•N≡Ga3 dangling bond with an added F, near the interface of Al2O3 on GaN(0001), 1.2 Å into the GaN from interface 2, the N face, (000-1), of GaN against Al2O3 | TASK (remark: one site in one model; a lower structure may be missing; the passivant doesn't stay bonded at the defect; the defect moves or rebonds away from this site; its depth differs with its charge; the same calculation in HSE06 missed its lab check) | thermodynamic charge-state transition energy (0/-1) from the valence band top of GaN: 0.11 eV | thermodynamic charge-state transition energy (-1/-2) from the valence band top of GaN: 1.13 eV
substitutional Fe on the Ga site near the interface of SiO2 on the polar faces of GaN, 3.2 Å into the GaN from interface 1, the Ga face, (0001), of GaN against SiO2 | TASK (remark: one site in one model) | thermodynamic charge-state transition energy (0/-1) from the valence band top of GaN: 2.57 eV
an N dangling bond (backed by two Si) with Se in place of the N near the interface of Si3N4 on the polar faces of GaN, 5.4 Å into the amorphous Si3N4 from interface 1, the Ga face, (0001), of GaN against Si3N4 | HSE (remark: one site in one model; a metastable level; this method missed its lab check) | thermodynamic charge-state transition energy (+1/0) from the valence band top of GaN: 1.12 eV
V_O defect in the interface region of Al2SiO5 on GaN(0001), 0.8 Å into the amorphous Al2SiO5 from interface 1, the Ga face, (0001), of GaN against Al2SiO5 | HSE (remark: one site in one model; a lower structure may be missing; this method missed its lab check) | thermodynamic charge-state transition energy (+2/+1) from the valence band top of GaN: 2.48 eV